Calculated properties

Sn in place of Si at the interface of Ti5Si3(10-11) on Si(001), 1.69×10¹⁴ per cm² by r2SCAN meta-GGA (remark: another sort of site lies lower; the contact is strongly strained; an idealized interface; this method failed its lab check) → substitutional impurity energy on the titanium site in the bulk region of Ti₅Si₃, referenced to the principal interface site 0.67 eV
Be incorporated on Al or Ga sites at the Al₀.₂₅Ga₀.₇₅As/GaAs(001) heterojunction interface, 1.56 x 10^14 cm^-2 by r2SCAN meta-GGA → substitutional impurity energy on the gallium site in the bulk region of Al₀.₂₅Ga₀.₇₅As, referenced to the principal interface site 0.08 eV, substitutional impurity energy on the aluminum site in the bulk region of Al₀.₂₅Ga₀.₇₅As, referenced to the principal interface site 0.05 eV
Tl in place of Ge or Si at the interface of Si0.5Ge0.5 on Si(110), 1.19×10¹⁴ per cm² by r2SCAN meta-GGA (remark: the alloy is an ordered stand-in) → substitutional impurity energy on the silicon site in the second atomic plane of Si₀.₅Ge₀.₅, referenced to the principal interface site 0.00 eV, substitutional impurity energy on the germanium site in the second atomic plane of Si₀.₅Ge₀.₅, referenced to the principal interface site 0.03 eV, substitutional impurity energy on the germanium site in the bulk region of Si₀.₅Ge₀.₅, referenced to the principal interface site 0.01 eV, substitutional impurity energy on the silicon site in the bulk region of Si₀.₅Ge₀.₅, referenced to the principal interface site -0.02 eV
B_Si substitutional impurity at the PdSi(001)∥Si(111) interface, 1.3 x 10^14 cm^-2 by r2SCAN meta-GGA (remark: an idealized interface; this method failed its lab check) → energy with respect to the main interfacial site when replacing Si in the silicon interior 0.48 eV, energy at the substitutional site in the sixth Si atomic layer relative to the main interface site 0.40 eV, substitutional impurity energy in the third atomic plane of silicon, referenced to the principal interface site 0.17 eV, E_rel (substitutional, Si atomic layer 2, main interface site = 0) 0.00 eV, E(Si site, 1st atomic layer of Si) − E(main interface site) 0.01 eV, substitutional impurity energy on the silicon site in the bulk region of PdSi, referenced to the principal interface site 1.12 eV
Mg_Ga substitutional defect at the interface between Pd(001) and GaN(0001), 1.42 x 10^14 cm^-2 by HSE06 hybrid DFT (remark: a lone dopant may differ; an idealized interface; the same calculation in r2SCAN failed its lab check on Si and Ge) → substitutional impurity energy on the gallium site in the bulk region of GaN, referenced to the principal interface site 1.12 eV, energy relative to the main interface site (Ga site, third atomic layer of GaN) 0.14 eV, energy of the Ga-site substitutional defect in the first atomic layer on the GaN side, relative to the primary interface site 0.00 eV
Se_Si substitutional impurity at the Er₃Si₅(0001)∥Si(111) interface, 1.3 x 10^14 cm^-2 by HSE06 hybrid DFT (remark: this method puts another site lower; a lone dopant may differ; an idealized interface; the same calculation in r2SCAN failed its lab check) → energy with respect to the main interfacial site when replacing Si in the silicon interior 1.86 eV, substitutional impurity energy in the third atomic plane of silicon, referenced to the principal interface site 1.73 eV, substitutional impurity energy on the silicon site in the second atomic plane of Er₃Si₅, referenced to the principal interface site -0.06 eV, substitutional impurity energy on the silicon site in the bulk region of Er₃Si₅, referenced to the principal interface site -0.81 eV
N_Si substitutional impurity at the Er₃Si₅(112̄1)∥Si(001) interface, 1.69 x 10^14 cm^-2 by r2SCAN meta-GGA (remark: another sort of site lies lower; a lone dopant may differ; an idealized interface; this method failed its lab check) → energy at an interstitial site in the interface with respect to the main interfacial site -0.90 eV, substitutional impurity energy on the silicon site in the second atomic plane of Er₃Si₅, referenced to the principal interface site 0.59 eV, interface Si-site substitution energy relative to the main interface site 0.00 eV, substitutional impurity energy on the silicon site in the bulk region of Er₃Si₅, referenced to the principal interface site 0.81 eV, relative energy of an interstitial in the bulk of Er₃Si₅ (main interface site as zero) 0.48 eV
Bi_N at the Al₀.₂₅Ga₀.₇₅N/GaN(0001) interface, 2.85 x 10^14 cm^-2 by HSE06 hybrid DFT → substitutional impurity energy on the nitrogen site in the bulk region of GaN, referenced to the principal interface site 0.02 eV, energy with respect to the main interfacial site when substituting for nitrogen in the fourth atomic layer of GaN 0.00 eV, substitutional impurity energy on the nitrogen site in the second atomic plane of GaN, referenced to the principal interface site 0.02 eV, substitutional impurity energy on the nitrogen site in the bulk region of Al₀.₂₅Ga₀.₇₅N, referenced to the principal interface site 0.42 eV
Be substituting for Ge at the interface between GaAs and the Ge(001) substrate, 1.55 x 10^14 cm^-2 by r2SCAN meta-GGA → energy with respect to the main interfacial site when replacing Ge in the germanium interior 0.56 eV, energy at the substitutional site in the seventh Ge atomic layer relative to the main interface site 0.57 eV, substitutional impurity energy in the third atomic plane of germanium, referenced to the principal interface site 0.69 eV, E_rel (substitutional, Ge atomic layer 2, main interface site = 0) 0.71 eV, E(Ge site, 1st atomic layer of Ge) − E(main interface site) 0.00 eV
C_Ge substitutional impurity at the NiGe(010)∥Ge(001) interface, 1.55 x 10^14 cm^-2 by r2SCAN meta-GGA (remark: an idealized interface; this method failed its lab check) → energy with respect to the main interfacial site when replacing Ge in the germanium interior 0.82 eV, energy at the substitutional site in the seventh Ge atomic layer relative to the main interface site 0.81 eV, substitutional impurity energy in the third atomic plane of germanium, referenced to the principal interface site 0.69 eV, E(Ge site, 1st atomic layer of Ge) − E(main interface site) 0.84 eV, energy at an interstitial site in the interface with respect to the main interfacial site -0.05 eV, energy of the Ge-site substitutional defect in the first atomic layer on the NiGe side, relative to the primary interface site 0.00 eV
interstitial Na at the SiO₂/Si(001) interface, abrupt model, 1.69 x 10^14 cm^-2 by HSE06 hybrid DFT (remark: energies inside the insulator are largely the cost of charging the slab; a lone dopant may differ; an idealized interface; this method failed its lab check) → interstitial site energy in the bulk-like region of Si, referenced to the main interfacial site 2.09 eV, energy at an interstitial site in the interface with respect to the main interfacial site 0.00 eV
Bi_Sb at the InAs/GaSb(001) interface, 1.33 x 10^14 cm^-2 by r2SCAN meta-GGA → substitutional impurity energy on the antimony site in the bulk region of GaSb, referenced to the principal interface site 0.00 eV, energy for Sb-site substitution in the seventh GaSb atomic plane with respect to the main interfacial site 0.00 eV, energy relative to the main interface site (Sb site, third atomic layer of GaSb) 0.00 eV, energy of the Sb-site substitutional defect in the first atomic layer on the GaSb side, relative to the primary interface site 0.01 eV
B incorporated on Ga or In sites at the In₀.₅Ga₀.₅P/GaAs(001) heterojunction interface, 1.56 x 10^14 cm^-2 by r2SCAN meta-GGA → substitutional impurity energy on the indium site in the bulk region of In₀.₅Ga₀.₅P, referenced to the principal interface site 0.12 eV, substitutional impurity energy on the gallium site in the bulk region of In₀.₅Ga₀.₅P, referenced to the principal interface site 0.07 eV
Ga substituting for Si at the interface between CaF₂ and the Si(111) substrate, 1.95 x 10^14 cm^-2 by r2SCAN meta-GGA (remark: a nearly equal site gives another shift; an idealized interface; this method failed its lab check) → energy with respect to the main interfacial site when replacing Si in the silicon interior 0.06 eV, energy at the substitutional site in the sixth Si atomic layer relative to the main interface site 0.07 eV, substitutional impurity energy in the third atomic plane of silicon, referenced to the principal interface site 0.09 eV, E_rel (substitutional, Si atomic layer 2, main interface site = 0) 0.00 eV, E(Si site, 1st atomic layer of Si) − E(main interface site) 0.06 eV
P substituting for Si at the interface between CaF₂ and the Si(111) substrate, 1.95 x 10^14 cm^-2 by r2SCAN meta-GGA (remark: an idealized interface; this method failed its lab check) → energy with respect to the main interfacial site when replacing Si in the silicon interior 0.33 eV, energy at the substitutional site in the sixth Si atomic layer relative to the main interface site 0.32 eV, substitutional impurity energy in the third atomic plane of silicon, referenced to the principal interface site 0.36 eV, E_rel (substitutional, Si atomic layer 2, main interface site = 0) 0.43 eV, E(Si site, 1st atomic layer of Si) − E(main interface site) 0.00 eV
B_Si substitutional impurity at the NiSi(101)∥Si(111) interface, 1.95 x 10^14 cm^-2 by HSE06 hybrid DFT (remark: an idealized interface; the same calculation in r2SCAN failed its lab check) → energy with respect to the main interfacial site when replacing Si in the silicon interior 0.84 eV, substitutional impurity energy in the third atomic plane of silicon, referenced to the principal interface site 0.48 eV, E(Si site, 1st atomic layer of Si) − E(main interface site) 0.00 eV, substitutional impurity energy on the silicon site in the bulk region of NiSi, referenced to the principal interface site 1.23 eV